compound & case & theory & remark & result \\
\hline
C-doped Σ13 (320)[001] symmetric tilt grain boundary in fcc Cu & one solute atom per 0.69 nm² & r2SCAN & this method missed its lab check & E_seg at the most stable segregation site, relative to an interstitial site in bulk Cu (negative if bound) -0.70 eV \\
amorphous oxide with a metal composition of In:Ga:Zn = 1:3:2 & O atom (bonded to 3 Ga and 1 Zn at 1.94 to 2.07 Å), defect-free, quenched sample 3 & r2SCAN & such values missed their lab check; a learned potential made the glass & ¹⁷O quadrupolar coupling constant C_Q -1.92 MHz; electric-field-gradient (EFG) asymmetry η 0.11 \\
w-GaN:B with B at 16.7% of cation sites & (0001) film at +2% biaxial strain, one quasi-random Ga40B8N48 cell, single domain & LDA & the same calculation in r2SCAN+rVV10 missed its lab check & piezoelectric modulus d33,f of a laterally clamped film along the surface normal 2.55 pm/V \\
LaF3(0001) & reaction La* + 3 F* + CO(g) → La vacancy + LaF3(CO)(g) at a top La atom (originally bonded to 9 F), 1.33 nm² cell & ωB97M-V//r2SCAN+rVV10 & not checked against measurements & total reaction energy per atom removed 6.18 eV \\
a free-standing (110) film of 3 cation layers cut from α-PbO2-type (Pbcn) TiO2 & indexed on a 4.5 × 5.5 × 4.9 Å cell, bare & r2SCAN+rVV10 & not checked against measurements; rough & triplet–singlet energy difference (positive when the singlet is lower) 3.3 eV \\
the reaction star-C4* → CCC* + C* on Si-terminated tetragonal WSi2(112) & star-C4: three bare carbon atoms around a fourth & rev-vdW-DF2 & this method missed its lab check; the surface itself rearranges & activation energy (E_a) relative to the adsorbed reactant state 0.80 eV \\
amorphous In-Ga-O with In:Ga = 1:1 & O atom (bonded to 1 In and 2 Ga; 3.37 Å from the defect) at an O vacancy (charge +2; the missing O was bonded to 1 In and 2 Ga; nearest metals Ga at 2.3 Å, Ga at 2.3 Å, Ga at 2.6 Å, Ga at 2.8 Å and In at 3.1 Å) & r2SCAN & not checked against measurements; a learned potential made the glass; without the cell's charged background, about 0.2 eV higher per unit of positive charge; with the core hole its sign may differ & initial-state O 1s binding energy relative to the average for oxygen in the defect-free film -0.43 eV; initial-state ΔBE(O 1s) vs. the same atom without the defect 0.12 eV \\
clean Mo(110) & inhibitor layer of C6H6 (bound by C6H6 → C6H5* + ½ H2), 1.54 nm² cell, 0.7 molecules per nm² & r2SCAN+rVV10 & - & work function φ 4.34 eV \\